Calculated properties

| Crystal | Space group | Case | Functional | Remark | Result |
|---|---|---|---|---|---|
| orthorhombic MgSi2B12 | Pnma | Sb replacing Si (SbSi), 4c site at fractional coordinates (0.42, 0.25, 0.1), growth optimized for forming this defect | r2SCAN with HSE06 band edges | further charges may be stable | formation energy with Fermi level at valence band top (charge +1) -0.39 eV; formation energy with Fermi level at valence band top (charge 0) 2.16 eV |
| zinc-blende CdTe | F-43m | O on Te's site, in the growth that favours it most | r2SCAN+rVV10 with HSE06 band edges | - | formation energy with Fermi level at valence band top (charge 0) 1.20 eV; formation energy with Fermi level at valence band top (charge -1) 2.81 eV; formation energy with Fermi level at valence band top (charge -2) 4.82 eV |
| CdSO4·H2O | P21/c | F on O's site, site 4e at 0.28 0.1 0.23, in the growth that favours it most | r2SCAN with HSE06 band edges | - | formation energy with Fermi level at valence band top (charge +1) -2.08 eV; formation energy with Fermi level at valence band top (charge -1) 5.70 eV |
| monoclinic Bi3In5S12 | C2/m | Bi-site vacancy (VBi), 4i site, fractional coordinates 0.45, 0, 0.29, growth regime where this defect forms most readily | r2SCAN with HSE06 band edges | further charges may be stable | formation energy with Fermi level at valence band top (charge +1) 0.41 eV; formation energy with Fermi level at valence band top (charge -1) 2.30 eV; formation energy with Fermi level at valence band top (charge -3) 4.16 eV |
| pyrochlore In2Ge2O7 | - | H at an interstitial site (H_i), at the allowed chemical potentials that minimize its formation energy | r2SCAN with HSE06 band edges | - | formation energy with Fermi level at valence band top (charge +1) -1.58 eV; formation energy with Fermi level at valence band top (charge 0) 1.50 eV |
| hexagonal ScAl3C3 | P63/mmc | C-on-Al antisite (CAl), 2c (1/3, 2/3, 0.25), at the chemical potentials most favorable to the defect | r2SCAN with HSE06 band edges | further charges may be stable | formation energy with Fermi level at valence band top (charge +1) 3.08 eV; formation energy with Fermi level at valence band top (charge 0) 3.83 eV |
| trigonal MgZnSe2 | P3m1 | Se self-interstitial (Se_i), at the allowed chemical potentials that minimize its formation energy | r2SCAN+rVV10 with HSE06 band edges | - | formation energy with Fermi level at valence band top (charge +2) 0.67 eV; formation energy with Fermi level at valence band top (charge +1) 0.91 eV; formation energy with Fermi level at valence band top (charge 0) 1.46 eV; formation energy with Fermi level at valence band top (charge -2) 6.66 eV |
| stannite Cu2ZnSiS4 | I-42m | P on Si's site, in the growth that favours it most | r2SCAN with HSE06 band edges | - | formation energy with Fermi level at valence band top (charge +1) 0.20 eV; formation energy with Fermi level at valence band top (charge 0) 1.74 eV; formation energy with Fermi level at valence band top (charge -1) 3.54 eV; formation energy with Fermi level at valence band top (charge -2) 6.19 eV; formation energy with Fermi level at valence band top (charge -3) 9.23 eV |